1. Li2Mn3O7 (P-1): r2SCAN+U nearest-neighbour bond length d(Mn–O) 1.82 Å, nearest-neighbour bond length d(Li–O) 1.93 Å
2. Ba3Au4In4 (I-43m): DFT (r2SCAN) real part of the relative permittivity at 633 nm 2.1, optical dielectric constant (imaginary part, 633 nm) 14
3. Y3Pt2AuZn3 (P-62m): DFT (r2SCAN) E_f -0.94 eV atom⁻¹
4. Zr5Sn3 (P6_3/mcm): DFT (r2SCAN) modulus of elasticity in shear 58.6 GPa, Young's modulus 150 GPa, Poisson ratio 0.28, mass density 7.40 g/cc, bulk modulus under hydrostatic loading 110 GPa, elastic anisotropy (universal index) 0.26
5. LaIrPH (P4/nmm): DFT (r2SCAN) real part of the relative permittivity at 633 nm 6.5, optical dielectric constant (imaginary part, 633 nm) 16
6. Hf2CuGa3 (R-3m): DFT (r2SCAN) absorption cross section per unit volume of a small sphere in water from 400 to 700 nm 12 μm²/μm³, absorption cross section per unit volume of a small sphere in water from 700 to 1350 nm 5.3 μm²/μm³
7. Ca3Ga4Al4 (Immm): DFT (r2SCAN) electronic density of states at the Fermi level N(E_F) 0.25 per eV per atom
8. Zr3SnB (Cmcm): DFT (r2SCAN) (remark: metallic, and in good metals electrons carry most of the heat) bulk-to-shear modulus ratio 1.59, speed of longitudinal sound waves 5.75 km/s, transverse elastic wave velocity v_t 3.36 km/s, average sound velocity 3.73 km/s, T_D 410 K, amorphous limit of the lattice thermal conductivity 0.95 W/(m·K)
9. Zr5AuBi3 (P6_3/mcm): DFT (r2SCAN) average Bader charge of Zr 1.14 e, average Bader charge of Au -1.47 e, average Bader charge of Bi -1.41 e
10. Zr3Ru2Pd (P4/mmm): DFT (r2SCAN) V_zz(Ru) 1.29 ×10²¹ V/m², Ru-site field-gradient asymmetry parameter 0.00, magnitude of e²qQ/h at the Ru site 14.3 MHz, highest nuclear quadrupole resonance frequency of ruthenium 4.29 MHz, V_zz(Pd) -1.49 ×10²¹ V/m², Pd-site field-gradient asymmetry parameter 0.00
11. Ra2CeUO6 (Fm-3m): hybrid DFT (HSE06) maximum absolute local magnetic moment on Ce (atomic-sphere integration) 0.93 μ_B, maximum absolute local magnetic moment on U (atomic-sphere integration) 0.88 μ_B
12. Y2Bi4S9 (P-3c1): r2SCAN+rVV10 Bader volume averaged over Y sites 14.9 Å³, Bader volume averaged over Bi sites 22.3 Å³, Bader volume averaged over S sites 30.9 Å³